Calculations on a Sc atom occupying a Hf lattice site (Sc$_{Hf}$) in monoclinic hafnium oxide (space group P2$_1$/c) (charge 0, spin 1/2, about C1 symmetry, nucleus: Hf with 7 O at 2.04 to 2.23 Å, 2.23 Å from the atom with the most spin) with DD-PBE0 on HSE06 geometries (remark: a lower, rearranged state exists; the isotropic part lacks core polarization) yield an isotropic ¹⁷⁷Hf hyperfine coupling a of -14.1 MHz and an axial ¹⁷⁷Hf hyperfine coupling b (A∥ = a + 2b) of -0.65 MHz.
With PBEsol on HSE06 geometries, we obtain for a La atom occupying a Hf lattice site (La$_{Hf}$) in monoclinic ordered Hf$_{0.5}$Zr$_{0.5}$O$_2$ (space group Pc) (polar orthorhombic phase, Hf and Zr in alternate (001) planes, charge +1, spin 1, about C1 symmetry, nucleus: Hf with 7 O at 2.01 to 2.24 Å, 2.2 Å from the atom with the most spin) (remark: a lower, rearranged state exists; the defect's images may have set the spin's place; the isotropic part lacks core polarization) an isotropic ¹⁷⁷Hf hyperfine coupling a of -8.74 MHz and an axial ¹⁷⁷Hf hyperfine coupling b (A∥ = a + 2b) of -0.21 MHz.
Calculations on a pair made of a missing O atom and a missing O atom (V$_{O}$–V$_{O}$) in tetragonal hafnium silicate (HfSiO$_4$) (space group I4$_1$/amd) (charge -1, spin 1/2, about C1 symmetry, nucleus: Hf with 6 O at 2.13 to 2.58 Å, with the most spin) with PBEsol on HSE06 geometries (remark: hardly checked against measurements for such a metal; this charge is never the stable one; the orbital term is left out, and may be large; the isotropic part lacks core polarization) yield an isotropic ¹⁷⁷Hf hyperfine coupling a of -14.4 MHz and an axial ¹⁷⁷Hf hyperfine coupling b (A∥ = a + 2b) of -6.90 MHz.
With r2SCAN on HSE06 geometries, we obtain for Hf on In's site next to a vacancy of Zn in InGaZnO4 (space group P2/m) (Ga and Zn ordered in rows, charge 0, spin 1/2, on the In site with 6 O at a mean 2.19 Å, about C1 symmetry, nucleus: Hf with 7 O at 2.00 to 2.44 Å, part of the defect, 4.31 Å from the atom with the most spin) (remark: this charge is never the stable one; the isotropic part lacks core polarization) an isotropic ¹⁷⁷Hf hyperfine coupling a of -0.91 MHz and an axial ¹⁷⁷Hf hyperfine coupling b (A∥ = a + 2b) of 0.13 MHz.